Q: What does DFT (LDA) give for the (001) surface of Sr2CuO4 (I4/mmm) (18.1 Å film) (remark: doubtful)?
A: The specific surface energy is 0.73 J/m^2.

Task: estimate the PET-OMat-S (machine-learned potential) result for trigonal ordered Cd0.5Zn0.5Se0.5Te0.5 (11-20) (P3m1, No. 156) (4.3 Å slab).
Answer: specific surface energy 0.10 J/m^2